- H-phase AlTi2N, under +2.25% shear between [0001] and [11-20]: DFT (r2SCAN) e-ph coupling constant 0.284, electron MFP at 300 K 8.008 nm
- Ta2WMoAs4 (Amm2), on the lattice of Ta2WMoP4: DFT (r2SCAN) e-ph coupling constant 0.193, electron MFP at 300 K 12.03 nm
- HfTa2TiN2 (hafnium tantalum titanium nitride) (#6): DFT (r2SCAN) e-ph coupling constant 0.238, electron MFP at 300 K 8.996 nm
- LuAuGe (lutetium gold germanide) (#186), uniaxial strain ∥ [1-100]: -2%: DFT (PBEsol) (remark: doubtful) e-ph coupling constant 0.193, electron MFP at 300 K 19.08 nm
- ZnPtSn intermetallic (#216), lattice fixed to that of MgPtSn: DFT (r2SCAN) e-ph coupling constant 0.531, electron MFP at 300 K 9.777 nm
- Ti3NbAl4 (C2/m): DFT (r2SCAN) e-ph coupling constant 0.389, electron MFP at 300 K 6.225 nm
- W (Im-3m), +1.5% uniaxial strain along [110]: DFT (PBEsol) e-ph coupling constant 0.301, electron MFP at 300 K 16.94 nm [experiment: unstrained W (Im-3m): electron–phonon coupling constant 0.28 (empirical, from tunnelling, Tc and specific heat)]
- MoP2 (Cmc21): DFT (r2SCAN) (remark: doubtful) e-ph coupling constant 0.178, electron MFP at 300 K 16.38 nm
- Si4C3Ge (#215): DFT (r2SCAN) (remark: doubtful) e-ph coupling constant 0.156, electron MFP at 300 K 21.32 nm
- InSb (P21/m): DFT (PBEsol) e-ph coupling constant 1.298, electron MFP at 300 K 4.489 nm
- Zr2CuP (Amm2): DFT (r2SCAN) e-ph coupling constant 0.337, electron MFP at 300 K 5.042 nm
- YCuAl intermetallic (#12), lattice fixed to that of YCuZn: DFT (r2SCAN) e-ph coupling constant 0.461, electron MFP at 300 K 4.812 nm
- ScZnIn intermetallic (#216): DFT (r2SCAN) (remark: doubtful) e-ph coupling constant 0.102, electron MFP at 300 K 18.15 nm
- MgScCuZn intermetallic (#216): DFT (r2SCAN) e-ph coupling constant 0.353, electron MFP at 300 K 8.419 nm
- V4CN (#12), lattice fixed to that of Ta4CN: DFT (PBEsol) e-ph coupling constant 1.675, electron MFP at 300 K 2.192 nm
- YRhPtPd intermetallic (#47), lattice fixed to that of ScRhPtPd: DFT (PBEsol) e-ph coupling constant 0.326, electron MFP at 300 K 6.859 nm
- NiGaSn intermetallic (#216): DFT (r2SCAN) e-ph coupling constant 0.343, electron MFP at 300 K 14.56 nm
- CsCl-type AgY: DFT (PBEsol) (remark: doubtful: two programs disagree under PBEsol) e-ph coupling constant 0.321
- HfNbSi (hafnium niobium silicide) (#46), lattice fixed to that of HfWSi: DFT (r2SCAN) e-ph coupling constant 0.370, electron MFP at 300 K 6.094 nm
- Y4GaPS2 (P2/m): DFT (r2SCAN) e-ph coupling constant 0.169, electron MFP at 300 K 13.94 nm
- Ta2WVC4 (tantalum tungsten vanadium carbide) (#38): DFT (r2SCAN) (remark: doubtful) e-ph coupling constant 1.186, electron MFP at 300 K 1.389 nm
- OsIr3 intermetallic (#65): DFT (PBEsol) e-ph coupling constant 0.460, electron MFP at 300 K 7.323 nm
- LaGe (lanthanum germanide) (#62): DFT (r2SCAN) e-ph coupling constant 0.593, electron MFP at 300 K 2.705 nm
- IrPdMg2 intermetallic (#225): DFT (PBEsol) e-ph coupling constant 0.122, electron MFP at 300 K 32.31 nm